Calculations on an In atom (bonded to 6 O; 3.79 Å from the defect) at an O vacancy (charge 0; the missing O was bonded to 2 Ga and 1 Zn; nearest metals Zn at 1.4 Å, Ga at 1.6 Å, Ga at 2.6 Å, Ga at 3.2 Å and Zn at 3.5 Å) in amorphous InGaZnO4 (cooled at 3 K/ps) with LAK on r2SCAN geometries (remark: such values missed their lab check, which had only other elements; a learned potential made the glass) yield a C_Q(¹¹⁵In) of 167 MHz. With transition-state theory on r2SCAN+rVV10, we obtain for butanethiol adsorbed on amorphous SiO2 with 4.1 × 10¹⁴ F atoms/cm² (lateral cell area 1.45 nm², under 10 Pa of gas) (remark: not checked against measurements; one patch of a glass that a learned potential made; the slab has a lower form) a log10 of the equilibrium fractional coverage of the molecular (non-dissociated) precursor state at 250 °C, ignoring its reactions of -7.5.